Calculated properties

Formula	Theory	Remark	Energy of the undecet relative to the singlet [kJ/mol]
gaseous [MnBr2]2	PBE0-D3(BJ)	a ground state's spin is unsure	7.3